* alpha-alumina, hafnium-vacancy pair (Hf_Al–V_O), charge -2, spin 1/2, about C1 symmetry, nucleus: Al with 3 O at 1.92 to 2.08 Å, 2.63 Å from the atom with the most spin: r²SCAN on HSE06 geometries e²qQ/h of ²⁷Al -12.3 MHz, ∫(ρ↑ − ρ↓) dV over the atom's Voronoi cell 0.158 electrons
* aluminum nitride (AlN), substitutional molybdenum on the aluminum site (Mo_Al), charge -1, spin 2, about C1 symmetry, nucleus: Al with 4 N at 1.82 to 1.90 Å, 3.19 Å from the atom with the most spin: HSE06 hybrid DFT e²qQ/h of ²⁷Al -4.82 MHz, η_EFG 0.35, ∫(ρ↑ − ρ↓) dV over the atom's Voronoi cell 0.036 electrons, site-projected net spin of s character (PAW sphere) 0.003 electrons, l = 1 component of the spin population in the atom's PAW sphere 0.006 electrons, atomic d spin population ρ_d (PAW sphere) 0.006 electrons